At the r²SCAN level, intermetallic Ti6InBi(3 1 2) (Pm-3) shows a surface energy per unit area of 1.68 J/m^2.

According to r2SCAN+rVV10, Cl6 Pd1 S2(1 0 0) (P-1) has a surface energy per unit area of 0.16 J/m^2.

According to GGA-PBEsol, intermetallic Ti5Sn2(0 0 1) (C2/m) has a surface energy per unit area of 1.82 J/m^2.

At the r²SCAN level, the (10-11) surface of TbNi2Ir3 (P6/mmm) (no spin) shows a surface energy per unit area of 2.34 J/m^2.

According to r²SCAN, the (1 0 2) face of magnesium indium tin nitride MgIn2SnN4 (I-42m) has a surface energy per unit area of 1.70 J/m^2.

At the r²SCAN level, the (011) surface of Zr2Ni6Cu (C2/m) (no spin) shows a surface energy per unit area of 2.38 J/m^2.

At the r2SCAN+rVV10 level, the (1 0 1) face of magnesium mercury selenide MgHgSe2 (I-42d) shows a surface energy per unit area of 0.55 J/m^2.

According to r²SCAN, Be1 Cd1 Ge2 N4(1 2 1) (I-4) (remark: may be polar) has a surface energy per unit area of 1.76 J/m^2.

At the r2SCAN+rVV10 level, the (11-1) surface of Na4PbSi2Se6 (C2) shows a surface energy per unit area of 0.44 J/m^2.

At the r²SCAN level, the (1 1 0) face of barium protactinium oxide Ba2PaO4 (Pbam) shows a surface energy per unit area of 0.57 J/m^2.

At the GGA-PBEsol level, the (100) surface of MgHf3N4 (Pm-3m) shows a surface energy per unit area of 1.61 J/m^2.

According to r²SCAN, the (5 2 0) face of strontium platinum silicide SrPtSi (P213) has a surface energy per unit area of 1.20 J/m^2.

According to GGA-PBEsol, chalcopyrite ZnGeSb2(1 0 0) (I-42d) has a surface energy per unit area of 0.56 J/m^2.

At the r²SCAN level, the (210) surface of Ag4CdIn (F-43m) (remark: perhaps lowered by a distortion) shows a surface energy per unit area of 0.70 J/m^2.

At the r²SCAN level, the (1 1 1) face of indium gallium oxide In3GaO6 (Ia-3) shows a surface energy per unit area of 0.96 J/m^2.

According to r²SCAN, intermetallic NbMo7(2 1 1) (Fm-3m) (remark: perhaps lowered by a distortion) has a surface energy per unit area of 2.05 J/m^2.

At the r²SCAN level, intermetallic KAgSn3(1 0 0) (I4mm) shows a surface energy per unit area of 0.42 J/m^2.

According to r²SCAN, B2 Cu2 Se1 Te3(2 1 0) (C2) has a surface energy per unit area of 0.38 J/m^2.

At the r2SCAN+rVV10 level, cubic zirconia(3 3 1) shows a surface energy per unit area of 1.48 J/m^2. Experimentally, ZrO2 (monoclinic, P21/c) has a mean surface energy of 3.4 J/m² (surface enthalpy, anhydrous surface, averaged over facets, calorimetry on nanoparticles).

According to r2SCAN+rVV10, intermetallic Nb8Fe(11-20) (R-3) has a surface energy per unit area of 2.74 J/m^2.

At the r²SCAN level, Sc6 Se2 Te1(1 0 -2) (P21/c) shows a surface energy per unit area of 0.86 J/m^2.

According to r²SCAN, the (11-26) face of yttrium aluminum germanide YAl3Ge3 (R-3) has a surface energy per unit area of 0.89 J/m^2.

According to r2SCAN+rVV10, cesium silver antimony chloride double perovskite(1 0 0) has a surface energy per unit area of 0.27 J/m^2.

At the r2SCAN+rVV10 level, the (101) surface of Ag3GeTe4 (I-42m) shows a surface energy per unit area of 0.40 J/m^2.

According to r²SCAN, the (2 1 0) face of manganese iron silicide MnFeSi2 (P21) has a surface energy per unit area of 1.91 J/m^2.

According to r²SCAN, the (30-31) face of iron gallium silicide Fe3GaSi2 (P6/mmm) has a surface energy per unit area of 1.97 J/m^2.

At the r²SCAN level, the (10-14) face of mercury cadmium oxide HgCd2O3 (R-3m) shows a surface energy per unit area of 0.53 J/m^2.

According to r2SCAN+rVV10, K1 P1 Se5 Ti1(0 0 1) (C2/m) has a surface energy per unit area of 0.16 J/m^2.

At the r²SCAN level, intermetallic Rh3CuAl2(1 1 0) (P4/mmm) shows a surface energy per unit area of 2.16 J/m^2.

According to r²SCAN, the (010) surface of CsDyCdTe3 (Cmcm) has a surface energy per unit area of 0.19 J/m^2.

According to r2SCAN+U, the (0 2 1) face of neodymium iron oxide Nd3FeO6 (Cmc21) has a surface energy per unit area of 1.28 J/m^2.

According to r2SCAN+rVV10, Ba2 Si1 Te4(0 1 1) (P21/m) has a surface energy per unit area of 0.32 J/m^2.